DFT results

- Ba8Pt8CrTe7O48 (P312, no. 149), without spin polarization: r²SCANh formation enthalpy -1.55 eV/atom
- ordered CuGaSe1.5S0.5 (C2, no. 5): r2SCAN meta-GGA mass density 5.31 g cm⁻³, decomposition energy (negative if stable) 4 meV atom⁻¹, atomization energy per atom 3.60 eV/atom
- AgBiS (Pnma): r²SCAN+rVV10 formation enthalpy -0.08 eV/atom
- ThOs4B4 (P42/n): r²SCAN+rVV10 volume 12.7 Å³/atom
- gallium tin fluoride (GaSnF5) (C2/c, no. 15): HSE06 hybrid DFT computed lowest direct bandgap 4.97 eV
- silver magnesium indium sulfide (AgMg2InS4) (Cm, no. 8): HSE06 hybrid DFT computed lowest direct bandgap 1.75 eV
- Mg3TiIn8Sn4As16 (I-4m2): r²SCAN+rVV10 rigidity modulus 25 GPa, Young's modulus 66 GPa
- rhodium tin boride (Rh6Sn5B2) (P-62m, no. 189): r2SCAN meta-GGA net spin moment 0.00 μB/atom
- hafnium tin oxide (HfSnO4) (Cmmm, no. 65): G0W0 with the Bethe-Salpeter equation (from r²SCAN) computed Eg^opt (G0W0+BSE) 4.38 eV, lowest zero-momentum exciton energy EX (G0W0/BSE) 4.38 eV, computed electron–hole binding energy counted in the optical gap E_opt 0.27 eV
- CaZnSi2P4 (I-4): HSE06 hybrid DFT net spin moment 0.00 μB/atom
- bismuth indium telluride (Bi2In2Te5) (P-3m1, no. 164): vdW-DF-cx computed band gap of the free-standing monolayer 0.00 eV
- GaZr6N4 (Cmcm): GGA-PBEsol mass density 7.26 g cm⁻³, decomposition energy (negative if stable) 30 meV atom⁻¹, total density of states (TDOS) at EF 0.40 per eV per atom